Calculated properties

formula & space group & system & theory & result \\
\hline
monoclinic C$_{6}$H$_{2}$F$_{4}$O$_{2}$ & P2$_{1}$/c & biaxial ε$_{∥}$ = +3%, (010) plane & rVV10 & E$_{strain}$ 2.127 meV per atom; avg. in-plane stress (+ = tension) 1.054 GPa \\
Rb2Al2PbSn & P4mm & +6.75% shear strain between [110] and [001] & DFT (PBEsol) & E$_{strain}$ 4.264 meV per atom; τ$_{shear}$ 0.625 GPa \\
AgPtCu2 & P2/c & +1% biaxial strain in the (001) plane & EAM (force field) & E$_{strain}$ 1.877 meV per atom; avg. in-plane stress (+ = tension) 2.146 GPa \\
HfZrS3 & C2/m & +2.4% uniaxial strain along [100], other dimensions held & PET-MAD-S 1.6 (machine-learned potential) & E$_{strain}$ 5.429 meV per atom; uniaxial tensile stress (negative in compression) 3.530 GPa \\
trigonal MgCd$_{2}$Zn$_{3}$S$_{6}$ & P3m1 & biaxial ε$_{∥}$ = +1%, (11$\bar{2}$0) plane & PET-OMAD-S+D3(BJ) (machine-learned potential) & E$_{strain}$ 1.481 meV per atom; avg. in-plane stress (+ = tension) 1.141 GPa \\
4H hexagonal Ag & - & uniaxial strain ε = -3% along [0001] & EAM (force field) & E$_{strain}$ 7.249 meV per atom; uniaxial tensile stress (negative in compression) -4.538 GPa \\
cubic Mn$_{2}$FeAs & F$\bar{4}$3m & uniaxial [111] strain of +1%, laterally clamped & SevenNet-0 (machine-learned potential) & E$_{strain}$ 0.817 meV per atom; uniaxial tensile stress (negative in compression) 2.255 GPa \\
trigonal CoPtPd$_{2}$Si$_{5}$ & P3m1 & uniaxial strain ε = -3% along [0001] & PET-MAD-S 1.6 (machine-learned potential) & E$_{strain}$ 4.751 meV per atom; uniaxial tensile stress (negative in compression) -2.886 GPa \\
tetragonal Pb$_{3}$SnSe$_{2}$Te$_{2}$ & P4/mmm & uniaxial strain ε = -0.75% along [110] & BLYP & E$_{strain}$ 0.583 meV per atom; uniaxial tensile stress (negative in compression) -0.722 GPa \\
tetragonal TiWRu$_{3}$Co$_{3}$ & P$\bar{4}$m2 & under biaxial strain of +2% in the (100) plane, other dimensions fixed & MACE-MPA-0 (machine-learned potential) & E$_{strain}$ 17.39 meV per atom; avg. in-plane stress (+ = tension) 10.20 GPa \\
cubic LaAlF$_{6}$ & Fm$\bar{3}$m & uniaxial strain ε = +2% along [110] & rSCAN & E$_{strain}$ 0.863 meV per atom; uniaxial tensile stress (negative in compression) 0.902 GPa \\
rhombohedral CrRuIrGa & R3m & uniaxial strain ε = -2% along [1$\bar{1}$00] & PET-OMat-S (machine-learned potential) & E$_{strain}$ 5.466 meV per atom; uniaxial tensile stress (negative in compression) -6.369 GPa \\
tetragonal TmMn$_{2}$Ge$_{2}$ & I4/mmm & biaxial ε$_{∥}$ = -3%, (110) plane & SevenNet-0 (machine-learned potential) & E$_{strain}$ 19.97 meV per atom; avg. in-plane stress (+ = tension) -6.529 GPa \\
cubic PtCu$_{3}$ & Pm$\bar{3}$m & uniaxial strain ε = -1.5% along [110] & MEAM (force field) & E$_{strain}$ 1.328 meV per atom; uniaxial tensile stress (negative in compression) -2.305 GPa \\
trigonal SbS & P$\bar{3}$m1 & under biaxial strain of +1% in the (0001) plane, other dimensions fixed & r2SCAN+D3(BJ) & E$_{strain}$ 1.992 meV per atom; avg. in-plane stress (+ = tension) 1.219 GPa \\
Sc2Ni9Ga & P4/mmm & +2.4% biaxial strain in the (001) plane, other dimensions held & MACE-MPA-0 (machine-learned potential) & E$_{strain}$ 14.42 meV per atom; avg. in-plane stress (+ = tension) 7.381 GPa \\